Computed values

| Formula | System | Theory | Remark | Result |
|---|---|---|---|---|
| Si(100)-(2×1), with one H on each dimer atom | etch step H2O2(g) → H2O (near the surface, with no covalent bond to it) + O (on the site's neighbour Si and a further Si), with the surface's Si-Si parted (the first reaction of H2O2 near the Si-Si back bond of (*Si)2(*SiH)SiH; biaxially strained by +2%), 1.23 nm² cell | HSE06-D3(BJ)//r2SCAN+rVV10 | its k-points omit Γ, so the gap may be too wide | calculated electronic gap of the starting thin slab model, counting surface states 2.08 eV; highest occupied level of the slab relative to the vacuum level before reaction -5.67 eV; LUMO level of the slab before the etch step (E_vac = 0) -3.59 eV; calculated E_gap (thin slab, incl. surface states, TS) 1.69 eV; calculated HOMO–LUMO gap of the thin slab with the reaction products adsorbed, including surface states 2.20 eV |
| germanium (100) surface in the 2×1 reconstruction with one hydrogen atom at each end of every dimer | etch step (*Ge)2GeBr2 → the surface without it + GeBr2(g) (GeBr2 leaving; once the site has reacted with 1 HBr), supercell cross-section 1.28 nm² | r2SCAN+rVV10 | its k-points omit Γ, so the gap may be too wide | calculated electronic gap of the starting thin slab model, counting surface states 1.48 eV; calculated HOMO–LUMO gap of the thin slab after the step (including surface states, any gaseous product removed) 0.47 eV |
| a-Si3N4 with 4.3 NH2/nm² and 4.3 NH/nm² | etch step (*N)3SiF + HF(g) + HF(g) → (*N)2SiF2 + *NH + HF(g) (HF breaking the Si-N back bond, with a second HF as the proton's relay), Si site with initial bond lengths Si-F 1.60 Å and Si-N 1.73, 1.76, 1.78 Å, breaking the 1.78 Å bond, 1.16 nm² cell | r2SCAN+rVV10 | one patch of a glass that a learned potential made; one site of one small amorphous model; the surface is metastable, as it has a lower form | calculated electronic gap of the starting thin slab model, counting surface states 3.88 eV |